crystal, method, remark, 0 K thermochemical threshold energy [eV]
the gas-phase dissociative electron attachment e⁻ + ReO2F2 → ReO2F + F⁻, B2GP-PLYP-D3(BJ)//ωB97X-D3(BJ), not checked against measurements, 0.81
gas-phase dissociative electron attachment e⁻ + AlH2(nBu) → AlH2⁻ + nBu, PBE0-D3(BJ)//ωB97X-D3(BJ), not checked against measurements, 2.18